crystal, space group, system, functional, calculated min. direct gap [eV]
rhombohedral Co4As4Te3Se, R3, fixed Ir4As4Te3Se cell, mBEEF, 0.903